Simulation summary

r²SCAN predicts that Bi4Ir6O19 in I23 has an occupation n_2p per O atom of 4.9 and a centroid of the occupied O 2p PDOS (EF = 0) of -4.56 eV.

r2SCAN+rVV10 gives Au3Sn2Bi2 in C2/m an occupation n_5d per Au atom of 9.6, a centroid of the occupied Au 5d PDOS (EF = 0) of -5.16 eV, an occupation n_5s per Sn atom of 1.7, a centroid of the occupied Sn 5s PDOS (EF = 0) of -7.15 eV, an occupation n_5p per Sn atom of 2.6 and a centroid of the occupied Sn 5p PDOS (EF = 0) of -3.37 eV.

r²SCAN gives Y3Rh9GeB2 in P-3m1 a saturation magnetization of 0.070 T and a DOS spin polarization at EF of -40 %.

r²SCAN predicts that IrWO6 in P2_1/c has an occupation n_5d per Ir atom of 6.0, a centroid of the occupied Ir 5d PDOS (EF = 0) of -5.57 eV, an occupation n_5d per W atom of 3.1, a centroid of the occupied W 5d PDOS (EF = 0) of -5.21 eV, an occupation n_2p per O atom of 4.8 and a centroid of the occupied O 2p PDOS (EF = 0) of -3.78 eV.

r²SCAN gives ZrIrPtCu in Pmmm an average Bader volume of Zr of 11.5 Å^3, an average Bader volume of Ir of 19.1 Å^3, an average Bader volume of Pt of 19.1 Å^3 and an average Bader volume of Cu of 11.6 Å^3.

r²SCAN predicts that Nb3V in Cmcm has a maximum spin moment within an atomic sphere of 1.43 μ_B.

r²SCAN gives W7Mn in R-3m a maximum spin moment within an atomic sphere of 3.02 μ_B.

r²SCAN gives ErNiB4 in I4/mmm an ε′(633 nm) of 1.3 and an imaginary part of the dielectric constant at a wavelength of 633 nm of 18.

r2SCAN+rVV10 predicts that InSb3 in Cmcm has an unscreened plasma frequency of 5.06 eV, a Fermi velocity vF (rms) of 8.86 ×10⁵ m/s, a ρλ of 18.9 ×10⁻¹⁶ Ω m², a lowest free-carrier plasma energy of 3.87 eV, a maximum plasma frequency of 6.70 eV and a resistivity scaling figure of merit ρλ for the best axis of 11.5 ×10⁻¹⁶ Ω m².

r2SCAN+rVV10 predicts that RbLaSiSe4 in P21/m has an energy above the hull (EAH) of 0.0 meV atom⁻¹, a cohesion energy of 4.47 eV atom⁻¹ and a ρ_calc of 4.55 g/cm^3.

r²SCAN gives Ca3Pd4Si2 in C2/m an elastic stiffness constant C44 of 39.7 GPa, an elastic stiffness constant C55 of 18.2 GPa, an elastic stiffness constant C66 of 24.9 GPa, an elastic stiffness constant C15 of -3.2 GPa, an elastic stiffness constant C25 of 8.2 GPa and an elastic stiffness constant C35 of 4.0 GPa.

r²SCAN gives Ca3Si2As4 in C2/c a ⟨q_Bader⟩(Ca) of 1.46 e, a ⟨q_Bader⟩(Si) of 0.99 e and a ⟨q_Bader⟩(As) of -1.59 e.